Computed values

gas-phase reaction Al(C2H5)2(MeCp) → Al(C2H5)(MeCp) + C2H5; CCSD(T)//PBE0-D3(BJ) (remark: not checked against measurements); ΔH_298K of reaction: 298.6 kJ/mol
gas-phase reaction Al(N(CH3)2)2(iPr-amd) → Al(CH3CH(CH3)NC(CH3)NCHCH3)(N(CH3)2)2 + CH3, iPr-amd: N,N'-diisopropylacetamidinate; ωB97M-V//PBE0-D3(BJ) (remark: not checked against measurements); ΔH_298K of reaction: 325.6 kJ/mol
reaction of MoCl<sub>4</sub> with N<sub>2</sub>H<sub>4</sub> to form Mo(NH<sub>2</sub>NH)Cl<sub>3</sub> and HCl in the gas phase; PW6B95-D3(BJ)//ωB97X-D3(BJ) (remark: the same calculation in ωB97M-V missed its lab check on transition metals' reaction enthalpies); 298 K reaction enthalpy: -7.7 kJ/mol
gas-phase reaction HfI4 + SiH3NHSiH3 → Hf(N(SiH3)2)I3 + HI, second reactant: a molecular model of an imide bridge; surface modeled: silicon nitride; PBE0-D3(BJ)//ωB97X-D3(BJ) (remark: not checked against measurements; the new group bends back onto the metal, which a surface may not allow); 298 K reaction enthalpy: 37.7 kJ/mol
the gas-phase reaction InMe2(OiPr) + HF → InMeF(OiPr) + CH4; ωB97M(2)//PBE0-D3(BJ) (remark: not checked against measurements); ΔH_298K for the reaction: -96.5 kJ/mol
vapor-phase conversion of MoOCl<sub>4</sub> and AlH<sub>3</sub> into MoH(O)Cl<sub>3</sub> and AlH<sub>2</sub>Cl by exchange of ligands; CCSD(T)//ωB97X-D3(BJ) (remark: not checked against measurements); 298 K reaction enthalpy: -115.7 kJ/mol
gas-phase reaction SiI4 → SiI2 + I2; RPBE//PBE0-D3(BJ) (remark: not checked against measurements); ΔH_298K of reaction: 220.3 kJ/mol
gas-phase reaction Ir(Me-amd)(chd) + NH3 → Ir(NH2)(chd) + HMe-amd, Me-amd: N,N'-dimethylacetamidinato, chd: 1,3-cyclohexadiene; ωB97M(2)//PBE0-D3(BJ) (remark: not checked against measurements); ΔH_298K for the reaction: 96.1 kJ/mol
gas-phase reaction WOF → WO + F; r2SCAN-D4//PBE0-D3(BJ) (remark: spin-orbit coupling is treated only roughly; a ground state's spin is unsure); ΔH_298K of reaction: 615.6 kJ/mol
the gas-phase reaction AlHCl2 → AlHCl + Cl; ωB97M(2)//PBE0-D3(BJ) (remark: not checked against measurements); ΔH_298K of reaction: 492.8 kJ/mol
gas-phase reaction Al(CH3CH(CH2)CH3)Br2 → Al(CH3CH(CH2)CH3)Br + Br; PBE0-D3(BJ) (remark: not checked against measurements); ΔH_298K of reaction: 413.0 kJ/mol; entropy change on reaction at a temperature of 298 K and a pressure of 1 bar: 134 J/(mol K)
the gas-phase reaction GaCl2(NEt2) → GaCl2(NHEt) + C2H4; PBE0-D3(BJ) (remark: not checked against measurements); ΔH_298K for the reaction: 89.2 kJ/mol; reaction entropy at a temperature of 298 K and a pressure of 1 bar: 173 J/(mol K)
gas-phase reaction C2H6 → 2 CH3; ωB97M(2)//PBE0-D3(BJ); ΔH_298K of reaction: 383.2 kJ/mol
gas-phase ligand exchange ZnCl2 + SiH3N(CH3)2 → Zn(N(CH3)2)Cl + SiH3Cl; PBE0-D3(BJ)//ωB97X-D3(BJ) (remark: not checked against measurements); 298 K reaction enthalpy: 72.2 kJ/mol
gas-phase reaction WCl5 + Si(NH2)4 → W(NHSi(NH2)3)Cl4 + HCl, second reactant: a molecular model of an amino group; surface modeled: silicon nitride; r2SCAN-D4//ωB97X-D3(BJ) (remark: not checked against measurements; the new group bends back onto the metal, which a surface may not allow; strong spin-orbit coupling is left out); 298 K reaction enthalpy: -64.9 kJ/mol
gas-phase reaction Mg(NHtBu)2 → Mg(NH2)(NHtBu) + Me2C=CH2; PBE0-D3(BJ) (remark: not checked against measurements); ΔH_298K for the reaction: 69.6 kJ/mol; reaction entropy at a temperature of 298 K and a pressure of 1 bar: 193 J/(mol K)
vapor-phase conversion of AlF<sub>3</sub> and AlI<sub>3</sub> into AlF<sub>2</sub>I and AlFI<sub>2</sub> by exchange of ligands; PBE0-D3(BJ)//ωB97X-D3(BJ) (remark: not checked against measurements); 298 K reaction enthalpy: 4.9 kJ/mol
gas-phase reaction TaI5 + H2S → TaI4(SH) + HI; ωB97M-V//PBE0-D3(BJ) (remark: not checked against measurements); ΔH_298K for the reaction: 12.7 kJ/mol; Gibbs energy change on reaction at 298 K and 1 bar: 11 kJ/mol; Gibbs energy change on reaction at 500 K and 1 bar: 9 kJ/mol; Gibbs energy change on reaction at 700 K and 1 bar: 7 kJ/mol
gas-phase ligand exchange Cu(acac)2 + BH3 → CuH(acac) + BH2OC(CH3)(CHC(CH3)(O)), acac: acetylacetonate; ωB97M-V//ωB97X-D3(BJ) (remark: not checked against measurements); 298 K reaction enthalpy: -29.8 kJ/mol; free enthalpy of reaction Δ<sub>r</sub>G at 100 °C and 1 bar: -42.7 kJ/mol; free enthalpy of reaction Δ<sub>r</sub>G at 200 °C and 1 bar: -46.9 kJ/mol; free enthalpy of reaction Δ<sub>r</sub>G at 300 °C and 1 bar: -51.1 kJ/mol; free enthalpy of reaction Δ<sub>r</sub>G at 400 °C and 1 bar: -55.3 kJ/mol
gas-phase reaction Rh(C5Me5)(CO)2 + H2 → RhH(CO)2 + C5Me5H; ωB97M(2)//PBE0-D3(BJ) (remark: not checked against measurements); ΔH_298K for the reaction: 215.6 kJ/mol
gas-phase reaction HfI4 + Si(NH2)4 → Hf(NHSi(NH2)3)I3 + HI, second reactant: a molecular model of an amino group; surface modeled: silicon nitride; r2SCAN-D4//ωB97X-D3(BJ) (remark: not checked against measurements; the pair has a much lower bound form, so the molecule may stay on the site instead; the new group bends back onto the metal, which a surface may not allow); 298 K reaction enthalpy: -16.6 kJ/mol
the gas-phase reaction MoOCl3 → MoOCl2 + Cl; CCSD(T)//PBE0-D3(BJ); ΔH_298K of reaction: 312.8 kJ/mol
gas-phase reaction Bi(vinyl)3 → BiH(vinyl)2 + C2H2; ωB97M(2)//PBE0-D3(BJ) (remark: not checked against measurements); ΔH_298K for the reaction: 151.7 kJ/mol
gas-phase reaction CH3CHCHN(CH3)CH3 → CH3N(CH3)CHCHCH2 + H; r2SCAN+rVV10//PBE0-D3(BJ) (remark: not checked against measurements); ΔH_298K of reaction: 328.9 kJ/mol
gas-phase reaction RuH2(CO)4 + NH3 → RuH(NH2)(CO)4 + H2; r2SCAN-D4//PBE0-D3(BJ) (remark: not checked against measurements); ΔH_298K for the reaction: 90.9 kJ/mol
the gas-phase reaction Al(NHtBu)3 → Al(NH2)(NHtBu)2 + Me2C=CH2; CCSD(T)//PBE0-D3(BJ) (remark: not checked against measurements); ΔH_298K for the reaction: 54.3 kJ/mol
gas-phase reaction CH3C(CH2)NC(CH3)NCCH2 → CH3C(CH2)NCCH2 + CH2CNH; optB88-vdW//PBE0-D3(BJ) (remark: not checked against measurements); ΔH_298K of reaction: 114.1 kJ/mol
gas-phase oxidative addition Ru(acac)2(CO) + SiH4 → RuH(SiH3)(acac)2(CO), acac: acetylacetonate; ωB97M-V//ωB97X-D3(BJ) (remark: this method missed its lab check on transition metals' reaction enthalpies; a species has a lower, rearranged form); 298 K reaction enthalpy: -1.0 kJ/mol; free enthalpy of reaction Δ<sub>r</sub>G at 100 °C and 1 bar: 53.7 kJ/mol; free enthalpy of reaction Δ<sub>r</sub>G at 200 °C and 1 bar: 68.3 kJ/mol; free enthalpy of reaction Δ<sub>r</sub>G at 300 °C and 1 bar: 82.7 kJ/mol; free enthalpy of reaction Δ<sub>r</sub>G at 400 °C and 1 bar: 97.0 kJ/mol
gas-phase reaction HiPr-amd → CH3CH(CH3)NC(CH3)NC(CH3)CH3 + H2, HiPr-amd: N,N'-diisopropylacetamidine; ωB97M(2)//PBE0-D3(BJ) (remark: not checked against measurements); ΔH_298K of reaction: 102.6 kJ/mol
gas-phase reaction YCl3 + H2O → YCl2(OH) + HCl; ωB97M-V//PBE0-D3(BJ) (remark: not checked against measurements); ΔH_298K for the reaction: 34.5 kJ/mol; Gibbs energy change on reaction at 298 K and 1 bar: 32 kJ/mol; Gibbs energy change on reaction at 500 K and 1 bar: 30 kJ/mol; Gibbs energy change on reaction at 700 K and 1 bar: 27 kJ/mol
gas-phase reaction NiCl2 → NiCl + Cl; r2SCAN-D4//PBE0-D3(BJ); ΔH_298K of reaction: 411.4 kJ/mol
gas-phase protolysis CoCp(CO)2 + HCOOH → Co(HCOO)(CO)2 + CpH; r2SCAN-D4//ωB97X-D3(BJ) (remark: the same calculation in ωB97M-V missed its lab check on transition metals' reaction enthalpies); 298 K reaction enthalpy: 106.8 kJ/mol